Task: estimate the r2SCAN result for a 2D sheet of Ti2Se3S.
Answer: ionization potential 6.48 eV